Al3GaAs4 in Pm-3m | PET-MAD-S 1.6 (machine-learned potential) | bulk modulus: 86 GPa
FePtPdNi in Pmmm, orthorhombic | MACE-MPA-0 (machine-learned potential) | bulk modulus: 193 GPa
PdNiSi$_2$ in Pmn2$_1$, orthorhombic | SevenNet-0 (machine-learned potential) (remark: doubtful: it relaxed to a cell whose proportions differ from the given one's by over 8%) | bulk modulus: 150 GPa
hawleyite (cadmium sulfide) | PBEsol | bulk modulus: 62 GPa; vs experimental value: CdS (P63mc): bulk modulus = 61.5 GPa
Cd2Zn6SeS5Te2 in Cmm2 | PET-OMat-S (machine-learned potential) | bulk modulus: 55 GPa
NaAg$_3$Li$_4$S$_4$ in P$\bar{4}$3m, cubic | PBE | bulk modulus: 47 GPa
scandium aluminate in R3c, rhombohedral | PBE | bulk modulus: 178 GPa; vs experimental value: ScAlO3 (GdFeO3-type perovskite, Pnma): bulk modulus = 218 GPa (isothermal, from high-pressure compression)
Cd$_2$Zn$_4$S$_3$Se$_3$ in Cm, monoclinic | MACE-MPA-0 (machine-learned potential) | bulk modulus: 54 GPa
Ti$_2$SO$_3$ in Amm2, orthorhombic | SevenNet-l3i5 (machine-learned potential) | bulk modulus: 141 GPa
In$_3$Ga$_2$P$_3$SbAs in Pm, monoclinic | PET-MAD-S 1.6 (machine-learned potential) | bulk modulus: 60 GPa
ScTaGe$_4$ in F222, orthorhombic | SevenNet-l3i5 (machine-learned potential) | bulk modulus: 113 GPa
CoIrSi$_2$ in Pmn2$_1$, orthorhombic | MACE-MPA-0 (machine-learned potential) (remark: doubtful: it relaxed to a cell whose proportions differ from the given one's by over 8%) | bulk modulus: 188 GPa
MnCoFe4O8 in F-43m | SevenNet-0 (machine-learned potential) | bulk modulus: 95 GPa
TaV$_2$Mn$_3$Sn$_2$ in Amm2, orthorhombic | PET-OMat-S (machine-learned potential) | bulk modulus: 99 GPa
Ba$_2$SnAs$_2$ in Cmc2$_1$, orthorhombic | PBEsol | bulk modulus: 36 GPa
InAl$_3$O$_6$ in R3, rhombohedral | MACE-MPA-0 (machine-learned potential) | bulk modulus: 202 GPa
FeCoPtNi in Cm, monoclinic | PET-OMat-S (machine-learned potential) | bulk modulus: 155 GPa
Fe$_2$PtNi$_9$ in P$\bar{3}$m1, trigonal | PET-OMat-S (machine-learned potential) | bulk modulus: 184 GPa
Rb4MoSe4 in P-43m | PET-OMat-S (machine-learned potential) | bulk modulus: 13 GPa
AlIn3PAs2Sb in Amm2 | PET-OMat-S (machine-learned potential) | bulk modulus: 55 GPa
In$_4$Se$_3$S in R3m, rhombohedral | PBE+D3(BJ) | bulk modulus: 28 GPa
MgPt2Al in P21 | PET-OMat-S (machine-learned potential) | bulk modulus: 144 GPa
CdTiCl6 in C2 | PBE+D3(BJ) | bulk modulus: 13 GPa
InGa$_2$Sb$_3$ in I$\bar{4}$m2, tetragonal | PET-OMat-S (machine-learned potential) | bulk modulus: 40 GPa
BaSrZr$_2$O$_6$ in R3m, rhombohedral | rigid-ion Morse (force field) (remark: doubtful) | bulk modulus: 181 GPa
Hf$_4$Si$_4$P$_2$ICl in I4mm, tetragonal | PET-OMat-S (machine-learned potential) | bulk modulus: 102 GPa
Zn$_6$Te$_2$SSe$_3$ in C2, monoclinic | PET-OMAD-S+D3(BJ) (machine-learned potential) | bulk modulus: 64 GPa
Mg3Sn in Cmmm | PET-OMat-S (machine-learned potential) | bulk modulus: 45 GPa
Fe$_3$Co$_2$Ni in P4/mmm, tetragonal | EAM (force field) | bulk modulus: 166 GPa
Be$_6$TeS$_5$ in Cm, monoclinic | PET-MAD-S 1.6 (machine-learned potential) | bulk modulus: 91 GPa
Mg$_5$Zn$_2$O$_7$ in C2/m, monoclinic | PBE | bulk modulus: 156 GPa
Sn$_3$Ge$_7$ in Cm, monoclinic | GFN1-xTB (tight binding) | bulk modulus: 66 GPa